Computed values

transition-state theory on optB88-vdW//r2SCAN+rVV10 predicts that NH3 adsorbed on a full inhibitor layer of (dimethylamino)trimethylsilane (bound by SiMe3(NMe2) + H* → SiC3H9* + C2H7N; 2.8 per nm²) on a-SiO2 with an OH site density of 4.1 sites/nm² (1.45 nm² slab cell, gas phase at 10 Pa) (remark: r2SCAN+rVV10 missed its lab check on layers' densities and losses; one patch of a glass that a learned potential made; the slab has a lower form) has a lg θ_eq for molecular adsorption at 250 °C, with no reactions considered of -7.6.